First-principles data

Task: estimate the DFT (PBEsol) result for a neutral fluorine vacancy in pyrite-type iron(II) fluoride (24-atom simulation cell).
Answer: M_tot per cell 31 μB and max. atomic spin moment m_s 3.496 μB